Simulation summary

HSE12s run on Hf3Zr2CN4 (#139), (110) slab, 6.8 Å film (remark: doubtful: it includes the strain energy of another functional's geometry) finished: surface energy = 1.61 J/m2
DFT-PBEsol run on TiRhCu (I4mm), neutral Cu-on-Ti antisite, 27-atom cell, from the pure elements finished: formation energy = 1.50 eV
DFT-r2SCAN run on NaLi4NBr2 (#166), (11-20) slab, 5.7 Å film finished: surface energy = 0.31 J/m2
HLE16 run on Ag2SiSe3 (Cmc21) finished: mean electron effective mass = 0.28 m_e
DFT-r2SCAN run on VO2 (#63), (110) slab, 9.3 Å film finished: surface energy = 1.15 J/m2
vdW-DF3-opt2 run on Ti3Nb2Ru5 (#123) (remark: doubtful: it includes the strain energy of another functional's geometry) finished: formation energy = -0.54 eV/atom
DFT (LDA) run on MoIrO6 (P4/mnc) finished: density of states within about 0.4 eV of the Fermi level = 0.417 states/eV per atom
DFT-r2SCAN run on Ge2Te3 (R-3m), (11-20) surface, 10.1 Å film finished: density of states within about 0.2 eV of the Fermi level = 0.205 states/eV per atom
BEEF-vdW run on Zr2VTe4 (C2/m), (110) surface, 11.2 Å film finished: work function = 4.71 eV
DFT-HSE06 run on La2Zr2O5Te2 (#139) finished: lattice constant a = 4.095 Å, lattice constant c = 27.56 Å, density = 5.718 g/cm³, mean distance to the nearest neighbour = 2.349 Å, shortest distance between two atoms = 1.940 Å
r2SCAN+rVV10 run on δ-Mn2GeO4, (010) slab, 13.9 Å film (remark: not the ground state) finished: net magnetic moment = 1.43 μB/atom
PET-OMat-S (machine-learned potential) run on YbB2 (P6/mmm), neutral He interstitial, 54-atom cell, B-rich finished: formation energy = 2.91 eV
DFT-HSE06 run on Mg2CdS2Se (Cmc21), (100) surface, 12.3 Å film finished: computed band gap = 3.56 eV
PBEsol+DMFT run on Ti4MoAl3 (P4/mmm) finished: largest lasting moment of a d shell in the paramagnet = 0.170 μB, largest instantaneous moment of a d shell = 1.681 μB
DFT-PBEsol run on RbGdO2 (#166) finished: computed widest gap near the Fermi level = 2.832 eV, computed gap between filled and empty levels = 2.832 eV
DFT-PBEsol run on ordered Ta1.5Nb0.5Mo (#123) (remark: without LO-TO splitting) finished: highest zone-center phonon frequency = 225 cm-1
DFT-HSE06 run on Ba5Pt2In (#69), substitutional Zn on the In site (Zn_In), 1 in 4 finished: substitution energy = 0.94 eV
optB88-vdW run on TaMoS4 (#1), neutral S vacancy (V_S) (site 4 of 4), 36-atom cell, from the pure elements (remark: doubtful: it includes the strain energy of another functional's geometry) finished: formation energy = 3.21 eV
DFT-PBEsol run on YCuOSe (#129), substitutional Li on the Cu site (Li_Cu), 1 in 8 finished: substitution energy = -1.78 eV
DFT-HSE06 run on HfV3Al2C2 (#156), substitutional Mo on the vanadium site (Mo_V) (site 3 of 3), 1 in 12 finished: substitution energy = 0.55 eV
DFT-PBEsol run on RuAg6Ir2 (Immm) finished: formation energy = 0.49 eV/atom
r2SCAN+rVV10 run on ordered Sn0.5Ge0.5Se (#11), sheet, 2 layers finished: electron affinity = 3.55 eV
DFT-HSE06 run on Mg3RuRh2Sn3 (#189) finished: computed band gap = 0.00 eV
DFT-r2SCAN run on SrPdP (#187), neutral H interstitial (H_i), 24-atom cell finished: largest shift of a host atom = 0.088 Å
DFT-r2SCAN run on Na2MgC2O6 (#148), substitutional Si on the C site (Si_C), 1 in 8 (remark: doubtful) finished: substitution energy = -2.35 eV
rev-vdW-DF2 run on Sc4GeCBi (#11) finished: density of states within about 0.4 eV of the Fermi level = 0.614 states/eV per atom
DFT-PBEsol run on V7Rh (I4/mmm), (100) surface, 4.2 Å film finished: computed band gap = 0.00 eV
HSE06+D3 run on ZrSnSe4 (P21/m), sheet, 1 layer finished: computed smallest direct gap = 1.705 eV
PBEsol+DMFT run on Ti4CrN5 (#166), substitutional O on the N site (O_N) (site 3 of 3), 20% O finished: largest lasting moment of a d shell in the paramagnet = 2.601 μB, largest instantaneous moment of a d shell = 2.879 μB
HSE12 run on Ca2PdAu, (110) film, about 10 Å thick, with Mg for the outermost Ca (remark: doubtful) finished: work function = 3.61 eV
SCAN+rVV10 run on In2AlAs2Sb (#119), (100) slab, 8.6 Å film finished: ionization energy = 4.83 eV
DFT-PBEsol run on ZrS (#129), substitutional Li on the Zr site (Li_Zr), 6.25% Li finished: density of states within about 0.4 eV of the Fermi level = 0.546 states/eV per atom